In the lab, unstrained PbSeO3 (P21/m) shows a band gap of 3.17 eV. Calculations on PbSeO3 in P21/m (+1% uniaxial strain along [100]) with PBE0@PBE yield a calculated direct band gap of 4.705 eV.